Simulation summary

With DFT (r2SCAN), we obtain for cubic Ba2BiScO6 [Fm-3m] a ρ_calc of 7.04 g cm⁻³, an energy relative to competing phases of -98 meV atom⁻¹ and a cohesive energy per atom of 5.42 eV per atom.
Calculations on NaLiSb4 [C2/m] with hybrid DFT (HSE06) yield a computed band-gap energy of 0.48 eV.
With r2SCAN+rVV10, we obtain for tetragonal RaS·8H2O [P4] a total magnetic moment per atom of 0.00 Bohr magnetons per atom.
Calculations on tetragonal Ta2RuB2 [I4/mmm] with DFT (r2SCAN) yield a ΔE_f of 0.01 eV per atom.
With DFT-PBE, we obtain for trigonal TiFeCo2Al2 [P-3m1] a computed band-gap energy of 0.00 eV.
Calculations on AgBAs2S5 [P2] with DFT (r2SCAN) yield a mean atomic volume of 25.0 Å3/atom.
Calculations on Sc2TiFeIr4B2 [P4/mbm] with DFT (r2SCAN) (remark: the magnetic order is undecided) yield a site magnetic moment (max.) of 0.45 μB, a magnetic polarization J of 0.00 T, a magnitude of the spin polarisation P at the Fermi energy of 0.0 % and an energy gain of the FM state over the most stable alternative spin configuration of 0.0 meV per magnetic atom.
With HSEsol, we obtain for NaTlSe2 [R-3m] a total magnetic moment per atom of 0.00 Bohr magnetons per atom.
With r2SCAN+rVV10, we obtain for orthorhombic K2CdCl4 [Cmmm] a mean atomic volume of 32.1 Å3/atom.
With DFT-PBE, we obtain for rhombohedral KTaN2 [R-3m] a mean atomic volume of 13.9 Å3/atom.
Calculations on cubic GdAu3 [Fm-3m] with DFT-PBE yield a site magnetic moment (max.) of 6.93 μB, a magnetic polarization J of 0.98 T, a magnitude of the spin polarisation P at the Fermi energy of 1 % and an energy gain of the FM state over the most stable alternative spin configuration of 1 meV per magnetic atom.
Calculations on orthorhombic IrAsTe [Pmn21] with r2SCAN+D4 (remark: the crystal is unstable) yield an energy released on O2 uptake of 3.03 eV per molecule.